Calculated properties

crystal	symmetry	system	experiment	functional	remark	result
Cs2ZnSnSe4	P42/mcm	-	-	r2SCAN+rVV10	-	modulus of elasticity in shear 20 GPa; E-modulus 50 GPa
ZrZn4 intermetallic	No. 225	H interstitial defect (H_i)	-	revTPSS	in a cell of 30 atoms	H binding energy (one added atom) 0.25 eV; ΔV on adding one H atom 1.5 Å^3
Ta20N19 (tantalum nitride)	No. 166	(10-14) face	-	r2SCAN	-	surface formation energy 3.0 J/m^2
Ru2AlGe2 (ruthenium aluminum germanide)	No. 139	-	-	r2SCAN	-	max. atomic moment 0.50 μ_B; μ0M 0.17 T; absolute DOS spin polarization at EF 91 %; E(lowest non-FM order) − E(FM) 10 meV per magnetic atom
AgCdVO4	Pnma	(110) surface	-	r2SCAN	-	E_vac − E_VBM 6.8 eV
AlBe2Si2N5	No. 4	-	-	r2SCAN	-	K0 227 GPa
CaAl2O4 (calcium aluminum oxide)	No. 11	-	CaAl2O4 (orthorhombic): density 2.98 g/cm³ (single crystal)	HSE06	-	theoretical lowest direct bandgap 5.33 eV; ρ 3.71 g/cm^3
Pb2GeO4	P42/mbc	-	-	r2SCAN	-	theoretical bandgap 2.5 eV
Mg3In2O6	C2/m	-	-	HSE06	-	theoretical lowest direct bandgap 4.24 eV
Ta7La8PO32(001)	No. 1	-	-	r2SCAN	-	surface formation energy 1.0 J/m^2
Cr3TiS6 (chromium titanium sulfide)	No. 163	(11-24) face	-	PET-MAD	-	machine learning force field (MLFF) energy of nondissociative CH4 adsorption at MLFF-relaxed geometries -0.35 eV
TaSbO4	No. 9	-	-	r2SCAN	-	K0 101 GPa